First-principles data

Crystal	Space group	System	Theory	Result
Pb2IBrF2	P4/nmm	-	G0W0 from r²SCAN	computed Eg^G₀W₀ 3.60 eV
ferroelectric orthorhombic zirconia	-	substitutional vanadium on the Zr site	the study of a defect in HSE06 (with r²SCAN's lattice and size correction)	HSE06 donor ionization energy 3.74 eV; defect acceptor charge transition level (CTL) relative to EV from the HSE06 hybrid functional 2.46 eV; deepest defect energy level above the VBM or below the CBM, whichever is closer (DFT-HSE06) 2.46 eV
Sr3In2UO9	P2_1/c	-	r2SCAN meta-GGA	rigidity modulus 60 GPa; Young's modulus of elasticity 157 GPa
niocalite (Ca7NbSi4O17F)	-	-	HSE06 hybrid DFT	computed VBM–CBM gap 5.59 eV
Bi2SiO5	Cmc21	-	the study of doping limits (r²SCAN, against HSE06's band edges)	p-type Fermi level limit above Ev 1.23 eV
Hg8Cd3VTe12	P1	(110) surface	r²SCAN+rVV10	surface energy γ 0.34 J m⁻²
β-calcium tetraborate (010) surface	-	-	r2SCAN meta-GGA	surface energy γ 0.95 J m⁻²
BaZn3Sn	I4mm	-	r2SCAN meta-GGA	net spin moment 0.00 Bohr magnetons per atom